Simulation summary

According to HSE06+D3(BJ), a neutral missing sulfur atom (VS) (site 9 of 10) in Hf2ZrNb2S10 (P3m1) (45-atom host supercell, chemical potentials taken from the elemental phases) (remark: doubtful: it includes the strain energy of another functional's geometry) has a formation energy of 2.03 eV. At the DFT (r2SCAN) level, a neutral missing nitrogen atom (VN) in ε-trinickel nitride (supercell of 24 atoms, under nitrogen-rich conditions) shows a formation energy of 0.78 eV. According to SevenNet-l3i5 (machine-learned potential), the neutral hydrogen interstitial (H_i) in lithium hexafluorostannate (P42/mnm) (36-atom host supercell, chemical potentials taken from the elemental phases) (remark: doubtful) has a formation energy of 0.80 eV. According to SevenNet-0 (machine-learned potential), a neutral missing cobalt atom (VCo) in ZrRuCo2B (P4/mmm) (30-atom host supercell, chemical potentials taken from the elemental phases) has a formation energy of 1.02 eV.